Compound, Space group, Functional, Mean interlayer spacing ⟨d⟩ [Å]
monoclinic ordered In0.5Ga0.5S0.75Se0.25, "Cm, monoclinic", HSE06+D3, 8.204
monoclinic ordered W0.5Mo0.5STe, "Pm, monoclinic", r2SCAN+D3(BJ), 6.579
In2SSeTe, Cm, rVV10, 9.767
CaPb2O2Cl2, C2/m, r2SCAN+rVV10, 6.383